First-principles data

crystal	space group	case	functional	remark	result
gas-phase reaction V(NEt2)4 → V(NHEt)(NEt2)3 + C2H4	-	-	PBE0-D3(BJ)	not checked against measurements	ΔH‡ (298 K), one step 256.7 kJ mol⁻¹; entropy of activation at 298 K and 1 bar (one step) -9 J/(mol K)
SiMe3(OMe) adsorbed on bare Si(100), with buckled dimers (p(2×2))	-	not dissociated, surface concentration 0.85E14 cm-2	RPBE-D3//r2SCAN+rVV10	the same calculation in r2SCAN+rVV10 missed its lab check; at best metastable, as a reacted form is lower in r2SCAN+rVV10	adsorbate binding energy Eb (more negative = stronger binding) -1.03 eV
Mo (molybdenum)	Im-3m	substitutional Mg on the Mo site at the 1/2⟨111⟩ edge dislocation, b = 1/2⟨111⟩, ξ ∥ ⟨112⟩, (110) glide plane, defect repeated periodically every 7.7 Å along the line	r2SCAN on PBEsol geometries	this method missed its lab check in other metals	binding energy to the dislocation (positive = attractive) 0.70 eV
InGaZnO4	P2/m	Sb on Ga's site, Ga and Zn ordered in rows, charge +1, spin 1/2, about Cs symmetry, nucleus: O with 1 Ga at 1.91 Å, 2 Zn at 2.06 Å and 1 Sb at 2.15 Å, 2.15 Å from the atom with the most spin	r2SCAN on HSE06 geometries	this charge is never the stable one	electric quadrupole interaction constant eQV_zz/h of O-17 -2.29 MHz; net unpaired spin inside the atomic Voronoi polyhedron 0.068 electrons